hexagonal Ta4Ti3 (P6/mmm) was studied in SevenNet-l3i5 (machine-learned potential) (remark: without LO-TO splitting), where its highest-frequency Γ mode without LO–TO splitting equals 273 cm^-1.
tetragonal CoPdZn2N (P4/mmm) was studied in hybrid DFT (HSE06) (remark: without LO-TO splitting), where its highest-frequency Γ mode without LO–TO splitting equals 704 cm^-1.
monoclinic CsNaZnS2 (C2/c) was studied in DFT (r2SCAN) (remark: without LO-TO splitting), where its highest-frequency Γ mode without LO–TO splitting equals 319 cm^-1.
cubic Sc4Pd3PtBi4 (P-43m) was studied in DFT (r2SCAN) (remark: without LO-TO splitting), where its highest-frequency Γ mode without LO–TO splitting equals 221 cm^-1.
hexagonal SrPt2Al9 (P6/mmm) was studied in DFT-PBEsol (remark: without LO-TO splitting), where its highest-frequency Γ mode without LO–TO splitting equals 509 cm^-1.
PbBr2 (P3m1) was studied in rVV10 (remark: without LO-TO splitting), where its highest-frequency Γ mode without LO–TO splitting equals 141 cm^-1.
Within B3LYP, MgCd3Hg2S6 (P3m1) (remark: without LO-TO splitting) is found to have a highest-frequency Γ mode without LO–TO splitting of 356 cm^-1.
Within rVV10, monoclinic Zr3Se4TeS (Cm) (remark: without LO-TO splitting) is found to have a highest-frequency Γ mode without LO–TO splitting of 279 cm^-1.